crystal & symmetry & system & theory & result \\
\hline
diamond cubic Si & Fd-3m & Zn on Si's site next to interstitial Fe, charge -1, spin 3/2, about C3v symmetry, nucleus: Si with 4 Si at 2.35 to 2.39 Å and 1 Fe at 2.80 Å, 2.8 Å from the atom with the most spin, mean of 3 alike & HSE06 hybrid DFT & spin-up minus spin-down electron count in the atom's Voronoi cell -0.023 electrons; spin-up minus spin-down s occupation in the atom's PAW sphere 0.002 electrons; integrated p spin density inside the atomic PAW sphere -0.011 electrons; d-orbital spin population in the atom's PAW sphere 0.002 electrons \\
4H-CSi & P6_3mc & Co_{i}, 4H polytype, charge +1, spin 1, about C3v symmetry, nucleus: Si with 4 C at 1.87 to 1.88 Å, 3.96 Å from the atom with the most spin, mean of 3 alike & DD-PBE0 on HSE06 geometries & spin-up minus spin-down electron count in the atom's Voronoi cell 0.016 electrons \\